{"formula": "trigonal GaAs5Se6Te3", "sg": "P3m1, no. 156", "case": "+3% biaxial strain in the (0001) plane", "xc": "HSE06+D3(BJ)", "computed smallest valence-to-conduction band gap at the same k-point [eV]": 0.685}
{"formula": "Ba2SrI6", "sg": "P-62m", "case": "+0.8% uniaxial strain along [11-20]", "xc": "LAK", "computed smallest valence-to-conduction band gap at the same k-point [eV]": 3.335}
{"formula": "rhombohedral ScSiSe3", "sg": "R-3, no. 148", "case": "+4.5% biaxial strain in the (0001) plane, other dimensions held", "xc": "r2SCANh", "computed smallest valence-to-conduction band gap at the same k-point [eV]": 2.270}
{"formula": "orthorhombic BiAuCs2", "sg": "Cmcm, no. 63", "xc": "DFT-HSE06", "computed smallest valence-to-conduction band gap at the same k-point [eV]": 1.340, "harmonic mean of the directional hole effective masses [m₀]": 1.357}
{"formula": "tetragonal Cu2AgPTe4", "sg": "I-42m, no. 121", "xc": "DFT-HSE06", "computed smallest valence-to-conduction band gap at the same k-point [eV]": 0.676}
{"formula": "rhombohedral Sc3YO6", "sg": "R-3, no. 148", "xc": "DFT-r2SCAN", "computed smallest valence-to-conduction band gap at the same k-point [eV]": 4.705}
{"formula": "SnSb2O6", "sg": "C2/c", "case": "-2.4% biaxial strain in the (001) plane", "xc": "M06-SX", "computed smallest valence-to-conduction band gap at the same k-point [eV]": 0.813}
{"formula": "r-BS", "sg": "R-3m, no. 166", "xc": "BEEF-vdW", "computed smallest valence-to-conduction band gap at the same k-point [eV]": 3.412}